Crystal, Case, Theory, "Distance from the Nb atom to its nearest neighbour, O (charge +1) [Å]", Displacement of the Nb atom from the lattice site (charge +1) [Å], "Distance from the Nb atom to its nearest neighbour, O (charge -1) [Å]", Displacement of the Nb atom from the lattice site (charge -1) [Å]
hexagonal germanium dioxide, niobium atom occupying a germanium lattice site, HSE, 1.83, 0.06, 1.88, 0.21